According to GGA-PBEsol, a (100)-oriented slab of LaAuGaAl2 (~9 Å thick ({100} of the parent tetragonal lattice), outermost Al replaced by Sn) has a density of states within about 0.2 eV of the Fermi level of 0.426 states/eV per atom.
At the PET-OMat-S (machine-learned potential) level, BeZnCd8S4Te6 (space group Pm) shows a transverse speed of sound in a polycrystal of 1.773 km/s and an elastic Debye temperature of 190.5 K.
At the HISS level, AgCuGeSe3 (010) (space group Cc) (12.1 Å thick layer) shows an electron affinity of 4.6 eV.
At the HSE level, Ta2V2CN3 (11-20) (space group P3m1) (7.8 Å thick layer) shows a work function of 3.9 eV.
At the HSE level, neutral interstitial N (N_i) in Ta3Ru (space group Pm-3n) (supercell of 32 atoms) shows a density of states within about 0.4 eV of the Fermi level of 0.431 states/eV per atom.
At the HSE12 level, ordered CuIn0.5Al0.5Se2 (100) (space group I-42m) (5.7 Å thick layer) shows a computed band gap of 2.0 eV.
At the GGA-PBEsol level, the (0001) surface of Sc4HfAl2 (space group R-3m) (14.5 Å film) shows a density of states within about 0.2 eV of the Fermi level of 1.278 states/eV per atom.
At the HSE level, a neutral Ti-on-Ta antisite in Ti6Ta2Mo (space group P-3) (27-atom cell) shows a density of states within about 0.4 eV of the Fermi level of 0.627 states/eV per atom.
According to HSE, CsHSe (100) (space group P21/m) (9.5 Å thick layer) has an ionization potential of 4.8 eV.
At the HSE level, RbSbTe2 (space group R-3m) shows a computed widest gap near the Fermi level of 1.149 eV and a computed gap between filled and empty levels of 1.149 eV.
According to r²SCAN, a substitutional In impurity at the Sn site (In_Sn) (site 2 of 2) in Pb3Sn3Se2Te4 (space group C2/m) (x_In = 11.1%) (remark: doubtful: the cells may differ in a second way, such as a distortion that only some of them made, so their differences needn't come from the stated change) has a lattice constant a of 19.63 Å, a lattice constant b of 4.532 Å, a lattice constant c of 8.959 Å, a mean distance from the doped site to its 6 nearest neighbours of 3.152 Å and a change in volume per atom of 1.150 %.
According to MACE-MPA-0 (machine-learned potential), MnCo5Ga6 (001) (space group Immm) (12.0 Å thick layer) has a surface energy of 1.4 J/m².